With r2SCAN meta-GGA, we obtain for Ti2Nb5 (space group I4/mmm) an electric field gradient (EFG) V$_{zz}$ at titanium nuclei of -0.16 ×10²¹ V/m², an asymmetry parameter η of the Ti EFG tensor of 0.22, a Ti NQCC (absolute value) of 0.982 MHz and a highest ν$_{NQR}$(Ti) of 0.209 MHz.
Calculations on Li2CuBr2Cl (space group Cmc21) with r2SCAN shifted to the HSE06 gap yield an E$_{onset}$ (direct absorption, α = 1/μm) of 4.24 eV, a calculated absorption onset energy minus bandgap of 0.15 eV, an E$_{onset}$ (direct absorption, α = 10/μm) of 5.42 eV, an absorption coefficient at 589 nm from direct transitions of 0.00 per μm and an ideal solar cell efficiency for a 0.5 μm thick absorber with direct absorption only of 0.0 %.
With r2SCAN meta-GGA, we obtain for Y$_3$Ag$_3$TiS$_8$ (space group R$\bar{3}$m, #166) a Ti NQCC (absolute value) of 0.340 MHz and a highest ν$_{NQR}$(Ti) of 0.073 MHz.
With r2SCAN+rVV10, we obtain for Sr$_2$ScGaTe$_5$ (space group Cmc2$_1$, #36) a pressure coefficient of the band gap dE_g/dP of -10.8 meV/GPa, a calculated dE_g/d ln V of 0.39 eV, a calculated V(∂E$_g$^dir/∂V) of 0.39 eV and a bulk modulus (K) of 36.2 GPa.